Computed values

rVV10 predicts that C3H5AuFAs (space group P21/m, no. 11) (remark: without LO-TO splitting) has a top zone-centre optical mode of 3103 1/cm.
r²SCAN+rVV10 predicts that MoW2NbTe8 (space group P3m1, no. 156) has a second-order elastic constant C33 of 43.89 GPa, a second-order elastic constant C44 of 17.61 GPa and a VRH Poisson's ratio of 0.207.
DFT-r2SCAN gives In3GaAsSb3 (space group R3m) a formation energy per atom of -0.25 eV/atom.
SevenNet-0 (machine-learned potential) gives lithium bifluoride (LiHF2) (space group R-3m, no. 166) a second-order elastic constant C44 of 8.73 GPa and a VRH Poisson's ratio of 0.309.
DFT (LDA) gives AuSr2LiO4 (space group P4/mmm, no. 123) an electron effective mass m* of 0.32 m_0.
DFT-PBEsol gives gallium bismuthide (GaBi) (space group Pm-3m, no. 221) a mean density of states in a window of roughly ±0.2 eV centred on EF of 0.541 states/eV per atom and an average Fermi velocity of 12.21 10⁵ m/s.
DFT-PBEsol predicts that CaNi2Sb2 (space group C2/m) has a volume per atom of 19.8 Å³ per atom.
DFT-r2SCAN predicts that BAl6P2As5 (space group Imm2, no. 44) has a formation energy per atom of -0.48 eV/atom.
SCAN+rVV10 predicts that ZnAuY4 (space group P4/mmm, no. 123) has a mean density of states in a window of roughly ±0.2 eV centred on EF of 1.301 states/eV per atom.
HSE06+D3 predicts that PtSnZrS6 (space group P3m1, no. 156) (biaxially strained by -0.5% in the (0001) plane) has an electron effective mass m* of 0.59 m_0.
MS-PBEl gives Cd5Cu4Mn (space group P4/mmm, no. 123) a mean density of states in a window of roughly ±0.2 eV centred on EF of 0.310 states/eV per atom and a largest local magnetic moment (spin contribution) of 3.951 μ_B.
DFT-PBEsol predicts that Ag5Mg (space group C2/m, no. 12) has a formation energy per atom of -0.12 eV/atom.